First-principles data

| compound | symmetry | expt. | method | result |
|---|---|---|---|---|
| CdAlSbTe | Pmn21 | - | r²SCAN+rVV10 | density 5.12 g/cm³; energy above competing phases 6 meV/atom; cohesive energy 2.96 eV/atom |
| PrRuSnH2 | P63/mmc | - | DFT (r2SCAN) | density 7.76 g/cm³; energy above competing phases 12 meV/atom; states at Fermi level 0.44 per eV per atom |
| ZrTe5 | Cmcm | density 6.102 g/cm³ (X-ray lattice constants) | r²SCAN+D4 | density 5.86 g/cm³; states at Fermi level 0.024 per eV per atom |
| Gd2Mo4O15 | P-1 | - | DFT (r2SCAN) | density 4.88 g/cm³; energy above competing phases 0 meV/atom; cohesive energy 6.07 eV/atom |
| Ba4FeTaO8 | Cmmm | - | DFT (r2SCAN) | density 6.85 g/cm³; energy above competing phases -29 meV/atom; cohesive energy 6.02 eV/atom |
| L12 triiron aluminide | - | Fe3Al (DO3, Fm-3m): density 6720 kg/m³, or 6.72 g/cm³ (nominal Fe3Al, alloy listed with about 2.5 wt% Cr and 1 wt% Nb) | DFT (r2SCAN) | density 6.68 g/cm³; energy above competing phases 12 meV/atom; cohesive energy 4.57 eV/atom; states at Fermi level 0.38 per eV per atom |
| Hf3ZrN | Cm | - | DFT (r2SCAN) | density 11.42 g/cm³; energy above competing phases 7 meV/atom; cohesive energy 6.75 eV/atom; states at Fermi level 0.50 per eV per atom |
| Fe2Co3Ge | P-3m1 | - | DFT (r2SCAN) | density 8.63 g/cm³; energy above competing phases 5 meV/atom; cohesive energy 4.76 eV/atom; states at Fermi level 0.17 per eV per atom |
| Sr3PbO4 | Pmn21 | - | DFT (r2SCAN) | density 6.35 g/cm³; energy above competing phases 11 meV/atom; cohesive energy 4.98 eV/atom |
| YPdSn | Pnma | - | DFT (r2SCAN) | density 7.87 g/cm³; energy above competing phases -53 meV/atom; cohesive energy 4.80 eV/atom; states at Fermi level 0.43 per eV per atom |
| Sc4TiN5 | Immm | - | DFT (r2SCAN) | density 4.53 g/cm³; energy above competing phases 8 meV/atom; cohesive energy 6.60 eV/atom; states at Fermi level 0.18 per eV per atom |
| La4RuSi5O18 | P1 | - | DFT (r2SCAN) | density 4.54 g/cm³; energy above competing phases 130 meV/atom; cohesive energy 6.51 eV/atom |
| Nb3Tc | P4/mmm | - | DFT (r2SCAN) | density 9.22 g/cm³; energy above competing phases 5 meV/atom; cohesive energy 6.62 eV/atom; states at Fermi level 0.58 per eV per atom |
| Ti3Si | Cmcm | - | DFT (r2SCAN) | density 4.40 g/cm³; energy above competing phases 57 meV/atom; cohesive energy 5.16 eV/atom; states at Fermi level 0.96 per eV per atom |
| YAgBi2 | P4/nmm | - | DFT (r2SCAN) | density 9.65 g/cm³; energy above competing phases 53 meV/atom; states at Fermi level 0.36 per eV per atom |
| TlBiTe2 (thallium bismuth telluride) | R-3m | density 8.06 g/cm³ | r²SCAN+rVV10 | density 7.97 g/cm³; energy above competing phases -37 meV/atom; cohesive energy 2.80 eV/atom |
| Hf5Se4 | I4/m | - | DFT (r2SCAN) | density 10.52 g/cm³; energy above competing phases 138 meV/atom; cohesive energy 5.72 eV/atom; states at Fermi level 0.37 per eV per atom |
| Y16RhHf15O56 | R-3m | - | DFT (r2SCAN) | density 7.45 g/cm³; energy above competing phases 37 meV/atom; cohesive energy 7.44 eV/atom |
| alpha-rubidium azide | I4/mcm | density 2.79 g/cm³ (tetragonal, 298 K) | DFT (r2SCAN) | density 2.84 g/cm³; energy above competing phases -30 meV/atom; cohesive energy 3.96 eV/atom |
| Na2TlGdCl6 | R-3 | - | DFT (r2SCAN) | density 3.39 g/cm³; energy above competing phases 40 meV/atom; cohesive energy 3.71 eV/atom |
| YAlGeO5 | Pbam | - | DFT (r2SCAN) | density 5.27 g/cm³; energy above competing phases -19 meV/atom; cohesive energy 6.24 eV/atom |
| Ag2CdGeTeSe3 | Cm | - | r²SCAN+rVV10 | density 5.82 g/cm³; energy above competing phases 37 meV/atom; cohesive energy 3.07 eV/atom |
| Nb3Ru4Zn | P4/mmm | - | DFT (r2SCAN) | density 10.27 g/cm³; energy above competing phases 13 meV/atom; cohesive energy 6.09 eV/atom; states at Fermi level 0.40 per eV per atom |
| InSbTe | P21/m | - | DFT (r2SCAN) | density 5.78 g/cm³; cohesive energy 2.71 eV/atom |
| BePt17O36 | P-3m1 | - | optB86b-vdW | density 10.31 g/cm³; energy above competing phases 92 meV/atom; states at Fermi level 0.35 per eV per atom |
| HfNb2C2 | Immm | - | r²SCAN+rVV10 | density 9.35 g/cm³; energy above competing phases 50 meV/atom; cohesive energy 7.89 eV/atom; states at Fermi level 0.27 per eV per atom |
| PuNiC2 | Amm2 | - | DFT (r2SCAN) | density 10.69 g/cm³; energy above competing phases -12 meV/atom; cohesive energy 6.01 eV/atom; states at Fermi level 0.46 per eV per atom |
| Ti4NiBi2 | I4/mcm | - | DFT (r2SCAN) | density 8.16 g/cm³; energy above competing phases -45 meV/atom; cohesive energy 4.33 eV/atom; states at Fermi level 0.41 per eV per atom |
| CsMgCl3 (cesium magnesium chloride) | P63/mmc | density 3.07 g/cm³ (hexagonal, CsNiCl3 type, single crystal, directly measured density) | r²SCAN+rVV10 | density 3.19 g/cm³; energy above competing phases -26 meV/atom; cohesive energy 3.66 eV/atom |
| Ca5LaGeSbN2 | Pmmm | - | DFT (r2SCAN) | density 4.05 g/cm³; energy above competing phases 14 meV/atom; cohesive energy 4.21 eV/atom; states at Fermi level 0.00 per eV per atom |
| WMo3Se8 | P-6m2 | - | r²SCAN+rVV10 | density 7.39 g/cm³; energy above competing phases 0 meV/atom; cohesive energy 4.72 eV/atom |
| YTi7Nb8C16 | P-1 | - | DFT-PBEsol | density 6.55 g/cm³; energy above competing phases 40 meV/atom; states at Fermi level 0.31 per eV per atom |